Compound; System; Theory; Remark; TS energy shift, covered minus clean surface, gas-referenced [eV]
HCHO* dissociating to CH2* + O* on Rh(111) at 2.5 Me-amd/nm²; 1.57 nm² cell, Me-amd: N,N'-dimethylacetamidinate; optB88-vdW//rev-vdW-DF2; "the same calculation in rev-vdW-DF2 missed its lab check on clean surfaces' barriers; the clean surface's cell may differ in width"; -0.05
surface reaction HCOOH(ads) → HCOO(ads) + H(ads) on Ir(111) precovered with 1.9 ethylcyclopentadienyl groups per nm²; supercell area of 1.61 nm²; r2SCAN+rVV10//rev-vdW-DF2; "the same calculation in rev-vdW-DF2 missed its lab check on clean surfaces' barriers; it binds differently on the clean surface; the clean surface's cell may differ in width"; -0.09